First-principles data

## CsKPdCl4 (Pmmm), +3% biaxial strain in the (001) plane
r²SCAN results
strain energy: 4.627 meV atom⁻¹
mean biaxial stress (tension positive): 0.696 GPa

## Mg2HgZn2Se5 (R3m), +3% uniaxial strain along [11-20], other dimensions held
r²SCAN results
strain energy: 5.851 meV atom⁻¹
stress along the uniaxial loading direction (positive for tension): 2.405 GPa

## inverse perovskite Ti₃InN, +2% (001) biaxial strain
r²SCAN+D3(BJ)-ATM+SOC results
strain energy: 0.345 meV atom⁻¹
mean biaxial stress (tension positive): 1.462 GPa

## Ag₃SbO₄ (P4̄3n, #218), uniaxially strained by +1% along [110]
PET-OMat-S (machine-learned potential) results
strain energy: -0.022 meV atom⁻¹
stress along the uniaxial loading direction (positive for tension): 0.178 GPa

## Cs₃F₂Br (P3̄m1, #164), -4.5% (101̄0) biaxial strain
PET-OMat-S (machine-learned potential) results
strain energy: 11.66 meV atom⁻¹
mean biaxial stress (tension positive): -1.217 GPa

## RbK₅P₂ (P3m1, #156), ε_biax = +1.5% in the (0001) plane, all other strains zero
r²SCAN results
strain energy: 1.984 meV atom⁻¹
mean biaxial stress (tension positive): 0.570 GPa

## Cu₂InGaS₄ (I4̄, #82), uniaxially strained by -0.75% along [110]
DFT-LDA results
strain energy: 0.312 meV atom⁻¹
stress along the uniaxial loading direction (positive for tension): -0.701 GPa

## Ba₂CuO₂F (R3̄m, #166), -1% (0001) biaxial strain
vdW-DF-cx results
strain energy: 0.882 meV atom⁻¹
mean biaxial stress (tension positive): -0.691 GPa

## InGaZnO₄ (R3m, #160), -1% (0001) biaxial strain
GGA-PBEsol results
strain energy: 2.107 meV atom⁻¹
mean biaxial stress (tension positive): -2.849 GPa

## NiAs-type SnCu (P63/mmc), +2.4% biaxial strain in the (10-10) plane
HSE03 results
strain energy: 8.185 meV atom⁻¹
mean biaxial stress (tension positive): 2.581 GPa

## Sn₃GeSi (R3m, #160), shear strain of +3.6% between the [11̄00] and [0001] directions
GGA-PBEsol results
strain energy: 3.078 meV atom⁻¹
shearing stress: 0.925 GPa

## Be₂SnGeAs₄ (I4̄, #82), -1% (001) biaxial strain
WC results
strain energy: 1.772 meV atom⁻¹
mean biaxial stress (tension positive): -1.323 GPa

## MgZn₃Se₃Te (Amm2, #38), -3% (001) biaxial strain
GAM results
strain energy: 10.13 meV atom⁻¹
mean biaxial stress (tension positive): -1.983 GPa

## Pb₂AlNbO₆ (Fm3̄m, #225), shear strain of +1.2% between the [001] and [110] directions
r²SCAN+rVV10 results
strain energy: 0.629 meV atom⁻¹
shearing stress: 1.402 GPa

## low cristobalite (SiO₂), +1% (110) biaxial strain
r²SCAN results
strain energy: 0.386 meV atom⁻¹
mean biaxial stress (tension positive): 0.424 GPa

## Cd₂SnPbGe₂P₂As₂ (P1, #1), +1.6% (100) biaxial strain
HSE results
strain energy: 3.714 meV atom⁻¹
mean biaxial stress (tension positive): 1.449 GPa

## MoTe₂ (P6̄m2, #187), +3% (0001) biaxial strain
r²SCAN+rVV10 results
strain energy: 20.74 meV atom⁻¹
mean biaxial stress (tension positive): 3.835 GPa

## K₂SnSe₃ (P1̄, #2), -1.5% (001) biaxial strain
r²SCAN results
strain energy: 1.178 meV atom⁻¹
mean biaxial stress (tension positive): -0.371 GPa

## AgGaCl₃Br (P1, #1), uniaxially strained by -1% along [100]
r²SCAN results
strain energy: 0.028 meV atom⁻¹
stress along the uniaxial loading direction (positive for tension): -0.037 GPa

## Co₂SbAsS₂ (P2₁, #4), uniaxially strained by +3% along [001]
PET-OMat-S+D3(BJ) (machine-learned potential) results
strain energy: 10.81 meV atom⁻¹
stress along the uniaxial loading direction (positive for tension): 7.514 GPa

## Au₂AgIn₂Sn (P4̄m2, #115), -0.75% (001) biaxial strain
GGA-PBEsol results
remark: doubtful
strain energy: 0.261 meV atom⁻¹

## LaAgOSe (P4/nmm, #129), uniaxially strained by -1% along [001]
r²SCAN+D3(BJ)-ATM results
strain energy: 0.390 meV atom⁻¹
stress along the uniaxial loading direction (positive for tension): -0.626 GPa

## Sc₂InAlN₄ (Cmmm, #65), -1% (100) biaxial strain
GGA-PBEsol results
strain energy: 3.378 meV atom⁻¹
mean biaxial stress (tension positive): -4.816 GPa

## KNa₄CuO₂Se (P4/mmm, #123), uniaxial [001] strain of +3%, laterally clamped
N12 results
strain energy: 3.479 meV atom⁻¹
stress along the uniaxial loading direction (positive for tension): 1.843 GPa